Computed values

[HSE06 hybrid DFT] Al on Hf's site in a stack of amorphous HfO2 between TiN(001) electrodes, 3.2 Å from the electrode's outer plane at interface 1, in the amorphous HfO2, at a site bonded to 1 N + 5 O, 8.6×10¹³ per cm² (remark: one site in one model; the defect moves or rebonds away from this site; includes a wider rearrangement of the stack; a hybrid's energy for a metal is a doubtful reference; not checked against measurements): E_form at the electrode's EF, chemical potentials from fcc Al and hcp Hf = 1.10 eV
[r2SCAN meta-GGA] Al substituting for Hf in a Mo(110)/monoclinic HfO2(010)/Mo(110) stack, N = 9.4×10¹³ cm⁻², m-HfO2 site coordinated to 7 O, 8.2 Å from the electrode's outermost plane at interface 1 (remark: one site in one model; not checked against measurements): E_form at the electrode's EF, chemical potentials from fcc Al and hcp Hf = 2.27 eV